First-principles data

Ca2TeCl2 [P-3m1] was studied in DFT-PBEsol, where its formation energy equals -2.11 eV/atom.
Within PET-OMat-S (machine-learned potential), Ba4In5GaSi2 [Imm2] is found to have a formation energy of -0.37 eV/atom.
Within DFT-r2SCAN, V6CO2 [P-31m] is found to have a formation energy of -1.14 eV/atom.
As measured, SiC (phase not stated) has a formation enthalpy of -65.3 kJ/mol, or -0.338 eV/atom (298 K, marked uncertain). SiC (silicon carbide) [Pnnm] was studied in DFT-HSE06 (remark: doubtful: it includes the strain energy of another functional's geometry), where its formation energy equals 0.09 eV/atom.
Ca2ScRuO6 [Fm-3m] was studied in WC (remark: not the ground state; doubtful: it includes the strain energy of another functional's geometry), where its formation energy equals -2.66 eV/atom.
ordered TiSi0.5Ge0.5 [Amm2] was studied in optB88-vdW, where its formation energy equals -0.58 eV/atom.
Within DFT-HSE06, CdSc2Ag [P4/mmm] is found to have a formation energy of -0.32 eV/atom.
Within BLYP, ilmenite-type ZnGeO3 [R-3] (remark: doubtful: it includes the strain energy of another functional's geometry) is found to have a formation energy of -1.50 eV/atom.